compound; space group; functional; remark; mixing enthalpy with respect to I4/mmm BaO₂ and I4/mmm SrO₂ [meV/atom]
BaSr3O8; Immm; r2SCAN+D3(BJ); doubtful: it includes the strain energy of another functional's geometry; 18.06